Computed values

Sn3Ge (space group P-4), temperature: 300, bands: hse06, doping: 20 | Boltzmann transport at a constant relaxation time (r2SCAN's bands fitted to HSE06's, with spin-orbit coupling) | power factor S²σ at optimal hole doping at room temperature for a relaxation time of 10 fs 9.8 μW/(cm K²) | maximum p-type power factor along the best axis at room temperature (τ = 10 fs) 12.1 μW/(cm K²) | thermoelectric power factor (PF) anisotropy ratio, best/worst axis, with hole doping optimised for the best axis (T = 300 K) 2.3
tetragonal Ca2GeLaN (space group P4/mbm), temperature: 300, bands: hse06, doping: 20 | Boltzmann transport at a constant relaxation time (r2SCAN's bands fitted to HSE06's, with spin-orbit coupling) | power factor S²σ at optimal hole doping at room temperature for a relaxation time of 10 fs 6.3 μW/(cm K²) | maximum p-type power factor along the best axis at room temperature (τ = 10 fs) 10.7 μW/(cm K²) | thermoelectric power factor (PF) anisotropy ratio, best/worst axis, with hole doping optimised for the best axis (T = 300 K) 99.8